Calculated properties

With PBEsol with a finer k-mesh on r2SCAN+rVV10 geometries, we obtain for a short-circuited thin-film capacitor of (001)-oriented P4mm PbZr₀.₅Ti₀.₅O₃ contacted by the SrO planes of two SrNbO₃(001) electrodes (17 cation planes thick, ending in (Zr,Ti)O2, ordered alloy, cubic perovskite SrNbO3 strained to fit the film, abrupt single-domain model) (remark: the same calculation in r2SCAN+rVV10 missed its lab check; sensitive to the k-mesh; carriers spilled into the film in r2SCAN+rVV10, so barriers and fields reflect a pinned band edge, not the interface; includes any change in the interface's bonding) an electron barrier with polarization pointing away from the electrode minus that with it pointing toward the electrode of 0.85 eV.
With DD-RSH-CAM, we obtain for N on O's site in monoclinic HfO2 (space group P21/c) (on the 4e site with 3 Hf + 1 O neighbours at a mean 2.19 Å) (remark: an unsure finite-size correction; the carriers may be the host's own; a charge may not be stable; this method missed its lab check) a (4+/5+) level relative to the valence band maximum of 0.97 eV and a (4+/5+) level's depth below the conduction band minimum of 5.82 eV.
With HSE06 on r2SCAN geometries, we obtain for shear displacement of 1/2[11̄0] across the (111) slip plane in cubic gallium(III) antimonide (space group F4̄3m) (glide-set slip) (remark: not checked against measurements; the cell has little or no gap) a γ_usf with in-plane atomic positions held fixed and relaxation along the plane normal of 2820 mJ/m².
Calculations on an adlayer of CH₃ on the Al termination of RuAl(100) (in-plane cell area 1.07 nm²) with RPBE//rev-vdW-DF2 (remark: not checked against measurements) yield an E_ads per adsorbate at 9.3 nm⁻² (average, negative = bound) of -1.44 eV, an E_ads per adsorbate at 10.2 nm⁻² (average, negative = bound) of -1.24 eV and an E_ads per adsorbate at 11.2 nm⁻² (average, negative = bound) of -1.04 eV.
Calculations on an O atom (bonded to 1 In and 2 Ga; 2.92 Å from the defect) at an O vacancy (charge 0; the missing O was bonded to 3 Ga; nearest metals Ga at 1.5 Å, Ga at 1.7 Å, Ga at 2.5 Å, In at 3.0 Å and Ga at 3.3 Å) in amorphous In-Ga-O with In:Ga = 1:1 with HSE06 on r2SCAN geometries (remark: such values missed their lab check; a learned potential made the glass) yield a ¹⁷O quadrupole coupling C_Q (eQV_zz/h) of 6.34 MHz.
Calculations on the reaction AlEt3 → AlEt2* + Et* (AlEt3 = triethylaluminium) at a full inhibitor layer of aniline (bound by aniline → C6H6N* + ½ H2; 2.6 per nm²), less one molecule per cell, on Mo (110), bare (A = 1.54 nm² per cell) with r2SCAN+rVV10 (remark: an unconfirmed saddle) yield a transition-state Al–C distance (reacting atoms) of 2.69 Å, a transition-state Al–Mo distance (reacting atoms) of 3.10 Å and a transition-state C–Mo distance (reacting atoms) of 2.27 Å.
With DFT-r2SCAN, we obtain for an O atom (neighbours In at 2.13 Å (which has 5 O), In at 2.16 Å (5 O), In at 2.17 Å (4 O), In at 2.23 Å (6 O); 3.47 Å from the defect) at an O vacancy (charge +1; the missing O was bonded to 1 In and 2 Zn; nearest metals Zn at 2.0 Å, In at 2.2 Å, Zn at 2.9 Å, Ga at 3.1 Å and Ga at 3.3 Å) in low-density a-InGaZnO₄ (ρ = 5.24 g/cm³) (remark: not checked against measurements; a learned potential made the glass; it may ionize in a larger cell; this form is never the stable one in HSE06) an isotropic component of the ¹⁷O hyperfine tensor of -91.0 MHz, a smallest-magnitude principal value of the ¹⁷O hyperfine tensor of -86.0 MHz, a ¹⁷O hyperfine principal value (intermediate in magnitude) of -87.0 MHz and a principal value of A(¹⁷O) with the largest magnitude of -100 MHz.
With DFT-PBEsol, we obtain for monoclinic Hf₀.₅Zr₀.₅O₂ of space group P21/c doped with Al (6.25% of cation sites) and Y (6.25% of cation sites), compensated by vacancies on 3.12% of O sites (zero stress, one Hf₁₄Zr₁₄Al₂Y₂O₆₂ special quasirandom structure (SQS)) (remark: not checked against measurements) a ΔE relative to the polar Pca2_1 phase of -47.1 meV per formula unit.
With optB88-vdW//rev-vdW-DF2, we obtain for the reaction CH3C(C)C(C)CH3* → CH3C(C)C(C)CH2* + H* on Ru(0001) (remark: the same calculation in rev-vdW-DF2 missed its lab check) an E_TS − E_IS, with the adsorbed reactant as initial state of 0.88 eV.
Calculations on the band of the rock of SiH3 bonded to Si (mixed with the motion of the slab's own bonds; 4 modes per cell) at the reacting site after the step Si2H6(g) → SiH3* + SiH3* (at the two atoms of one dimer (bare Si and bare Si)) on otherwise H-covered Si(001)-2×1 (2.4 nm² cell) with rev-vdW-DF2 (remark: the product may have lower forms) yield a harmonic vibrational frequency (intensity-weighted average) of 503 1/cm.
With rev-vdW-DF2, we obtain for the reaction 23/2 NiAl(s) + Ni(Me-amd)2(g) → 5/2 Ni5Al3(s) + 4 AlN(s) + 7/2 C(s) + 9/2 CH4(g) (Me-amd: N,N'-dimethylacetamidinate) (remark: this method missed its lab check, putting depositions too far uphill) a reaction energy (electronic) of -12.30 eV, a reaction Gibbs energy at 200 °C with all gaseous species at partial pressures of 1 bar of -13.90 eV, a reaction Gibbs energy at 300 °C with all gaseous species at partial pressures of 1 bar of -14.15 eV and a reaction Gibbs energy at 400 °C with all gaseous species at partial pressures of 1 bar of -14.40 eV.
Calculations on S replacing Co at the Σ3 (112)[11̄0] symmetrical tilt grain boundary in C1 CoSi₂ (solute on the Co site 1.3 Å away from the interface plane, boundary area of 1.04 nm² per solute atom) with DFT-r2SCAN (remark: not checked against measurements) yield an energy change on moving the solute from a substitutional site in bulk CoSi₂ to the segregation site of 0.63 eV.
Calculations on dissociation of adsorbed cyclo[C(CH₂CH₃)(SiI₂)CHCHCHCH] into cyclo[C(CH₂CH₃)(SiI)CHCHCHCH]* and I* on Ni/Si-terminated NiSi(111) with harmonic transition-state theory on rev-vdW-DF2 (remark: this method missed its lab check on barriers) yield a log10(k_1/s⁻¹), forward step, T = 200 °C of 12.0, a log10(k_1/s⁻¹), forward step, T = 300 °C of 12.4, a log10(k_1/s⁻¹), forward step, T = 400 °C of 12.6 and a log10 of the backward rate constant in site⁻¹ s⁻¹ at 300 °C and unit coverages of 7.7.
With DFT-HSE06, we obtain for a vacancy of Si in 4H-SiC (space group P63mc) (4H polytype, charge -1, spin 3/2, on the hexagonal site of Si, about C3v symmetry, nucleus: Si with 4 C at 1.88 to 1.89 Å, 4.74 Å from the atom with the most spin, mean of 3 alike) (remark: the isotropic part lacks core polarization) a ²⁹Si A-tensor principal component of least magnitude of 0.48 MHz, a middle principal silicon-29 HFC value by magnitude of 0.63 MHz and a ²⁹Si HF tensor principal value A_ii (largest in magnitude) of 0.71 MHz.
Calculations on Ni(CH₃CH(CH₃)NCHCNCH(CH₃)CH₃)* → Ni* + CH₃CH(CH₃)NCHCNCH(CH₃)CH₃* on the Si-terminated NiSi₂(111) surface with harmonic transition-state theory on rev-vdW-DF2 (remark: this method missed its lab check on barriers; no saddle, as the path falls straight to the products) yield a log10(k_1/s⁻¹), forward step, T = 200 °C of 6.9, a log10(k_1/s⁻¹), forward step, T = 300 °C of 7.8, a log10(k_1/s⁻¹), forward step, T = 400 °C of 8.4 and a log10 of the backward rate constant in site⁻¹ s⁻¹ at 300 °C and unit coverages of 5.8.
Calculations on a free pair of neutral neon and selenium atoms (state: lowest found, energy reference: free atoms) with scalar-relativistic CCSD(T) (remark: not checked against measurements) yield an interaction potential at an internuclear distance of 1 Å of 51.77 eV, an interaction potential at an internuclear distance of 1.1 Å of 32.10 eV, an interaction potential at an internuclear distance of 1.2 Å of 20.42 eV, an interaction potential at an internuclear distance of 1.3 Å of 13.34 eV, an interaction potential at an internuclear distance of 1.4 Å of 8.972 eV and an interaction potential at an internuclear distance of 1.5 Å of 6.224 eV.
Calculations on gas-phase Lu(OH)₂⁺ production via e⁻ + Lu(OH)₃ → Lu(OH)₂⁺ + OH + 2e⁻ with ωB97M-V//ωB97X-D3(BJ) (remark: not checked against measurements) yield a thermodynamic threshold energy at 0 K of 11.21 eV.
Calculations on the Co(CH₃)Cl* + H* → CoCl* + CH₄* step on the (0001) surface of Co with RPBE//rev-vdW-DF2 (remark: this method puts whole depositions too far uphill) yield a surface reaction energy ΔE, each adsorbate in its own cell of -0.53 eV.
Calculations on a nearest-neighbor Zn_Al–Hᵢ pair in α-aluminum(III) oxide (charge 0, atom: O with 3 Al at 1.82 to 1.88 Å and 1 Zn at 2.28 Å, 2.3 Å from the defect) with r2SCAN ΔSCF (remark: such values missed their lab check) yield an O 1s binding energy shift with respect to the pristine bulk of -0.49 eV, an initial-state component of the oxygen 1s XPS chemical shift, referenced to the defect-free host of -0.42 eV and a screening contribution to the O 1s binding-energy shift with respect to the pristine crystal of -0.07 eV.
Calculations on monoclinic (P21/c) ZrO2 with Ca on 6.25% of the cation sites and compensating vacancies on 3.12% of the O sites (stress-free, one quasi-random Zr30Ca2O62 cell) with HSE06 on r2SCAN+rVV10 geometries (remark: not checked against measurements) yield a theoretical energy gap (counting any defect levels) of 4.95 eV.
With DFT-r2SCAN, we obtain for an O vacancy in a stack of orthorhombic Hf0.5Zr0.5O2 between TiN(111) electrodes with 5.6 more O per nm² (1.5 Å from the electrode's outer plane at interface 1, at a site bonded to 2 Hf + 3 Ti, 6.3×10¹³ per cm²) (remark: one site in one model; the defect moves or rebonds away from this site; not checked against measurements) a formation energy at the Fermi energy of the electrode, using the O₂ molecule as the chemical potential reference of 5.27 eV, an O scavenging energy, site to electrode interstitial (negative if favorable) of 6.40 eV, a ΔE(O at this site + existing V_N in electrode → O on the N site), negative if downhill of 0.34 eV and an energy to move O from this site to the nearer interface (negative if favorable) of 0.65 eV.
With r2SCAN+rVV10 on r2SCAN geometries, we obtain for interstitial Ru in amorphous Si₂N₂O (q = +2, E_F = E_g/2 above the VBM, average of the lowest-energy sites of all cells) (remark: not checked against measurements; a learned potential made the glass; the guest binds to a flaw of the glass in some cells) a heat of solution relative to bulk Ru of 5.08 eV and a solution energy referenced to the isolated Ru atom of -1.59 eV.
With rev-vdW-DF2, we obtain for a single H-for-Al substitution in the surface plane of IrAl(110) with mixed Al/Ir termination (H sits at the side of the vacancy, whose formation is included) a vertical offset of H above the highest atoms of the clean substrate of 0.52 Å, an off-center displacement of H of 1.59 Å, a H–Ir nearest-neighbour distance of 1.81 Å, a Bader charge of the hydrogen atom of -0.13 e and a Δr_max (host atoms) of 0.08 Å.
With transition-state theory on ωB97M-V//r2SCAN+rVV10, we obtain for the reaction BuSH → SBu* + H* (by S-H scission; BuSH = butanethiol) on a-TiO₂ (4.1 OH/nm²) (in-plane cell area 1.46 nm², pressure of the gas 10 Pa) (remark: r2SCAN+rVV10 missed its lab check on sticking probabilities; one patch of a glass that a learned potential made; with estimated vibrations) a log10(k/s⁻¹) from the adsorbed state at 250 °C of 7.6.
With harmonic transition-state theory on r2SCAN+rVV10//rev-vdW-DF2, we obtain for I loss from Ta(NH)I₄* to give Ta(NH)I₃* and I* on the N-terminated (101̄1) facet of epsilon-TaN (remark: the same calculation in rev-vdW-DF2 missed its lab check on barriers; a reactant or product has no intact minimum) a log10(k_1/s⁻¹), forward step, T = 200 °C of 11.8, a log10(k_1/s⁻¹), forward step, T = 300 °C of 11.9 and a log10(k_1/s⁻¹), forward step, T = 400 °C of 12.0.
With ωB97M-V/SMD//B3LYP-D4, we obtain for the aqueous cleavage of the Si-O bond of Si(OSiH3)(OH)2-OSiH3 (a cluster model of SiO2) by H2O2 (keeping its O-O bond) (3 further explicit waters, etchant at 1 mol/L, associative path) (remark: this method missed its lab check) a free energy of the pre-reaction complex with respect to the isolated reactants at 25 °C of 20.5 kJ mol⁻¹, a relative Gibbs energy of TS1 (Si-O bond forming and H transfer, 25 °C, separated reactants taken as zero) of 73.7 kJ mol⁻¹, a G(first intermediate, adduct) − G(separated reactants) at 25 °C of 70.5 kJ mol⁻¹, a relative Gibbs energy of TS2 (hydrogen transfer, 25 °C, separated reactants as zero) of 82.2 kJ mol⁻¹, a Gibbs energy ΔG of the 2nd intermediate (addition complex) relative to the infinitely separated reactants at 25 °C of 78.7 kJ mol⁻¹ and a free energy at 25 °C of the third activated complex (cleavage of the Si-O bond) with the separated reactants taken as zero of 81.8 kJ mol⁻¹.
With rev-vdW-DF2, we obtain for surface decomposition of MoBr₄* to MoBr₃* + Br* on the Si termination of tetragonal-phase MoSi₂(112) (remark: this method puts whole depositions too far uphill) a surface reaction energy ΔE, each adsorbate in its own cell of -2.04 eV.
With binary-encounter-Bethe (BEB) theory on Hartree-Fock orbitals with an ωB97M-V threshold, we obtain for gaseous GeMe2I (name: iododimethylgermanium) (remark: not checked against measurements) an electron-impact total ionization cross section (TICS) at 50 eV of 14.6 Å², an electron-impact total ionization cross section (TICS) at 70 eV of 14.7 Å², an electron-impact total ionization cross section (TICS) at 100 eV of 13.7 Å², an electron-impact total ionization cross section (TICS) at 200 eV of 10.2 Å², an electron-impact total ionization cross section (TICS) at 500 eV of 5.68 Å² and an electron-impact total ionization cross section (TICS) at 1000 eV of 3.38 Å².
With r2SCAN on r2SCAN+rVV10 geometries, we obtain for a C atom (in CO2; bonded to 2 O, and to C of the surface) of reacted CO2 (turned into C2H3O2 (with CH3 from the slab, on Si)) on α-cristobalite SiO2(101) with 2.4 OSiMe3 and 2.4 OH per nm² (coverage 0.61 per nm²) (remark: one of several forms of this termination; other products may be lower; less sure, as electrons probably drifted into a level that the hole pulls down) a Bader charge of C with the core hole (hole charge included) of 0.45 e and a change in adsorbate Bader electron population from the ground state to the core-hole state (overestimates electron transfer) of 0.69.
With ωB97M-V//ωB97X-D3(BJ), we obtain for the gas-phase dissociative ionization e⁻ + CrCp → Cr + Cp⁺ + 2 e⁻ (remark: not checked against measurements) a thermodynamic threshold energy at 0 K of 10.82 eV.
With DFT-r2SCAN, we obtain for O interstitial in a TaN(001)-electroded amorphous HfO₂ stack with 4.8 extra O atoms per nm² of area (interface 2, 1.9 Å from the electrode's surface plane, 8.0×10¹³ /cm²) (remark: one site in one model; includes a wider rearrangement of the stack; only its sign was checked against measurements) an electron barrier shift (positive for an increase in effective work function) of 0.14 eV.
With r2SCAN + spin-orbit coupling + Boltzmann transport with a constant mean free path, we obtain for beta-tantalum hemihydride (space group C222) (r2SCAN-relaxed structure, a < b < c) (remark: the same calculation in r2SCAN missed its lab check) an apparent carrier density 1/(e·abs(⟨R_H⟩)) at 295 K of 3.40 ×10²² cm⁻³ and a carrier Hall mobility normalised to a mean free path of 1 nm at 295 K of 1.99 cm² V⁻¹ s⁻¹.